| Crystal | Case | Functional | DOS near EF (about ±0.2 eV) [states/eV per atom] |
|---|---|---|---|
| B2 RhAl(110) surface | film 12.7 angstroms in thickness | optB86b-vdW | 0.325 |